HSE06 hybrid DFT run on cubic Y2O3, Ni_Y center, charge -2, spin 1/2, on the Y site with 6 O at a mean 2.28 Å, about C1 symmetry, nucleus: O with 1 Ni at 2.01 Å and 3 Y at 2.22 to 2.31 Å, 2.01 Å from the atom with the most spin finished: net p-electron spin within the atom's projector augmented-wave sphere = 0.003 electrons